| compound | symmetry | case | method | calculated bandgap used in the calculation [eV] |
|---|---|---|---|---|
| rhombohedral Ga$_{2}$CaN$_{2}$ | R-3m, no. 166 | temperature: 300, carriers: holes, doping: 18 | r2SCAN's bands with HSE06's correction to the gap (without spin-orbit coupling) | 2.36 |
| orthorhombic PdGeS$_{3}$ | Pmma, no. 51 | temperature: 300, carriers: holes, doping: 19 | r2SCAN's bands with HSE06+D3's correction to the gap (without spin-orbit coupling) | 1.82 |